Q: What does scalar-relativistic PBE0 give for the isolated neutral O–As diatomic system (lowest electronic state found, classical scattering by the repulsive part of the potential, by centre-of-mass energy) (remark: not checked against measurements)?
A: The momentum-transport cross section for collisions at 100 eV is 2.46 Å², the momentum-transport cross section for collisions at 300 eV is 1.46 Å², the momentum-transport cross section for collisions at 1000 eV is 0.679 Å² and the momentum-transport cross section for collisions at 3000 eV is 0.304 Å².